{"formula": "trigonal Al4La3Si6", "sg": "P-3m1", "case": "neutral Al monovacancy (VAl) (site 1 of 2), pure-element reservoirs, 52-atom supercell", "xc": "rev-vdW-DF2", "remark": "doubtful: it includes the strain energy of another functional's geometry", "formation energy E_f [eV]": 1.2}
{"formula": "monoclinic CaP4", "sg": "P2_1/c", "case": "neutral P monovacancy (VP) (3-fold site), 30-atom supercell, Ca-rich conditions", "xc": "PBEsol+D3(BJ)", "remark": "doubtful: it includes the strain energy of another functional's geometry", "formation energy E_f [eV]": 1.4}
{"formula": "PtInF6", "sg": "C2/m", "case": "sheet, 1 layer", "xc": "MVS", "remark": "doubtful: the average over energy may be far from the value at the Fermi level itself, and can even change the other way", "average DOS within approximately ±0.2 eV of the Fermi level [states/eV per atom]": 0.651}
{"formula": "tetragonal Ga4GeSb2Se", "sg": "I-42m", "case": "Sn atom occupying a Sb lattice site (SnSb), 1 of 10 replaced", "xc": "PBEsol", "remark": "doubtful", "energy of substitution [eV]": 0.7}
{"formula": "VNi5", "sg": "C2/m", "case": "(110) surface, 6.3 Å film", "xc": "r²SCAN", "electron work function [eV]": 4.8}
{"formula": "orthorhombic Ni3Rh3Zr2", "sg": "Pmmm", "xc": "r²SCAN", "magnetic moment [μB/atom]": 0.2}
{"formula": "monoclinic Cu2I3", "sg": "Cc", "xc": "SevenNet-0 (machine-learned potential)", "cell volume per atom [Å3/atom]": 32}
{"formula": "orthorhombic Cu2O3Sr", "sg": "Cmmm", "case": "F atom occupying an O lattice site (FO) (3-fold site), 1 of 18 replaced", "xc": "AM05", "average DOS within approximately ±0.4 eV of the Fermi level [states/eV per atom]": 0.326}
{"formula": "SrMg3Cu8", "sg": "P3m1", "case": "Ni substituting for Cu (next to 6 Cu, 3 Mg and 3 Sr), 1 in 24", "xc": "mBEEF", "average DOS within approximately ±0.4 eV of the Fermi level [states/eV per atom]": 0.345}
{"formula": "hexagonal CuNiP2Sr2(11-20) surface", "sg": "P-6m2", "case": "thickness t = 7.9 Å", "xc": "PBEsol+DMFT", "largest local d moment surviving at long times in the paramagnet [μ_B]": 0.317, "highest instantaneous on-site magnetic moment of the d electrons [μ_B]": 0.984, "quasiparticle mass renormalisation": 1.581}
{"formula": "V2Mo13", "sg": "P-1", "case": "(100) surface, 10.2 Å film", "xc": "PET-OMAD-S (machine-learned potential)", "specific surface energy [J m⁻²]": 3.3}
{"formula": "orthorhombic AlGe2Mo2Si", "sg": "Amm2", "xc": "PBEsol", "cell volume per atom [Å3/atom]": 14}